{"compound": "monoclinic HfO2", "space_group": "P21/c", "system": "complex of a copper interstitial defect and hafnium-site calcium, charge 0, spin 1/2, about C1 symmetry, nucleus: Hf with 7 O at 2.05 to 2.22 Å and 1 Cu at 2.58 Å, 2.58 Å from the atom with the most spin", "method": "HSE06", "remark": "hardly checked against measurements for such a metal; the isotropic part lacks core polarization", "¹⁷⁷Hf isotropic hyperfine parameter a_iso [MHz]": -5.14, "axial part (A∥ − A_iso)/2 of the ¹⁷⁷Hf hyperfine tensor [MHz]": -0.29}